Computed values

crystal & system & theory & remark & result \\
\hline
amorphous HfO2 with 6.7 OH per nm² & surface O atom (bonded to H and 2 Hf, and to Hf of the adsorbate; 1.1 Å below the adsorbate-free surface's top heavy atom) beside the adsorbed product of the step O-Hf(NEtMe)3* + H2O → O-Hf(NEtMe)2(OH)* + HNEtMe (earlier: Hf(NEtMe)4 binds at O-H and loses NEtMe as HNEtMe), coverage 0.84 per nm² & r2SCAN ΔSCF on r2SCAN+rVV10 geometries & its lab check passed, but had no case like this; one small patch, and a learned potential made the glass; the product may have lower forms & binding energy E$_b$ of the oxygen 1s level with respect to the vacuum level of the surface without adsorbates (calibrated to one measured line) 536.73 eV; O 1s binding energy shift relative to the substrate peak 2.38 eV; initial-state contribution to the O 1s core-level shift relative to the substrate peak 1.44 eV; O 1s XPS shift due to final-state effects, measured from the substrate's own peak 0.94 eV \\
low-cristobalite SiO$_2$ (101) facet terminated by single silanols at 4.9/nm² & O atom (in C3H7O2V; bonded to C and V; accepting an H bond from O) of the adsorbed product of the step O-VO(OiPr)2* + H → O-VO(OiPr)* + iPrOH (earlier: VO(OiPr)3 binds at O-H and loses OiPr as iPrOH), adsorbed at an areal density of 0.61/nm² & HSE06 ΔSCF on r2SCAN+rVV10 geometries & its lab check passed, but had no case like this; the product may have lower forms & binding energy E$_b$ of the oxygen 1s level with respect to the vacuum level of the surface without adsorbates (calibrated to one measured line) 536.44 eV; O 1s binding energy shift relative to the substrate peak -1.51 eV \\
hydroxylated α-Al2O3(0001), with 15.3 bridging OH per nm² & surface O atom (bonded to H and 2 Al, and to Al of the adsorbate; donating 2 H bonds to O; 0.2 Å above the adsorbate-free surface's top heavy atom) beside intact adsorbed Al(NMe2)3, coverage 0.73 per nm² & r2SCAN ΔSCF on r2SCAN+rVV10 geometries & its lab check passed, but had no case like this & binding energy E$_b$ of the oxygen 1s level with respect to the vacuum level of the surface without adsorbates (calibrated to one measured line) 536.30 eV; O 1s binding energy shift relative to the substrate peak 2.06 eV; initial-state contribution to the O 1s core-level shift relative to the substrate peak 1.62 eV; O 1s XPS shift due to final-state effects, measured from the substrate's own peak 0.44 eV \\
bare wurtzite ZnO(10-10) & surface O atom (bonded to 3 Zn, and to Hf of the adsorbate; 0.2 Å below the adsorbate-free surface's top heavy atom; one of 2 alike) beside intact adsorbed HfCl4, coverage 0.75 per nm² & PBEsol ΔSCF on r2SCAN+rVV10 geometries & its lab check passed, but had no case like this & binding energy E$_b$ of the oxygen 1s level with respect to the vacuum level of the surface without adsorbates (calibrated to one measured line) 535.94 eV; O 1s binding energy shift relative to the substrate peak 0.32 eV \\